First-principles data

clean (100) surface of germanium with p(2×2) ordering of buckled dimers, surface Ge atom (bonded to H and 3 Ge; 0.5 Å below the adsorbate-free surface's top heavy atom) beside reacted H2Se (split into HSe (on Ge) and H (on Ge)), coverage 0.78 × 10¹⁴ cm⁻²
functional: r2SCAN+rVV10
remark: other products may be lower
bond length Ge-H: 1.53 Å
shortest bond length Ge-Ge: 2.45 Å
longest bond length Ge-Ge: 2.50 Å